2H-aluminium nitride; PW91; bulk modulus B_0 195 GPa [lab value: bulk modulus 207.9 GPa (hexagonal)]
AlGaP₂ (R3m, rhombohedral); DFT (PBEsol); bulk modulus B_0 86 GPa